Simulation summary

formula & symmetry & system & method & result \\
\hline
ordered Hf0.25Zr0.75Se1.5Te0.5 & P3m1, No. 156 & Bi substitutional on Se (site 2 of 6), site fraction 1/18 & rVV10 & substitutional energy 2.58 eV \\
ordered In0.25Al0.75As0.75Sb0.25 & P3m1, No. 156 & - & PBEsol & aggregate shear-wave velocity VS 2.677 km/s; elastic Debye temperature θD 301.3 K \\
Ga1 Ni2 Sc4 Zn1 & R-3m, No. 166 & Li substitutional on Ni, site fraction 1/8 & r2SCAN & substitutional energy 0.73 eV \\
Co1 Pt3 & I4/mmm, No. 139 & (100) surface plane, 3.8 Å thick film & WC & computed VBM–CBM gap 0.00 eV \\